First-principles data

[DFT-HSE06] Sr3Al2P4 (C2/c), Al interstitial (Al_i): transition level above valence band (0/-1) = 1.90 eV, transition level below conduction band (0/-1) = 0.08 eV